Calculated properties

Formula  Symmetry  Functional  Remark  ΔH_mix relative to YFe2CoC (P4/mmm) and YCr2CoC (P4/mmm) [meV/atom]  Poisson's ratio νH in the Hill approximation  Polycrystalline longitudinal elastic wave velocity vl [km/s]  Shear sound speed (polycrystalline) [km/s]  θD from elastic constants [K]
Y2Cr3FeCo2C2  Fmmm  DFT-PBEsol  not the ground state  2.323  0.294  6.264  3.385  487.9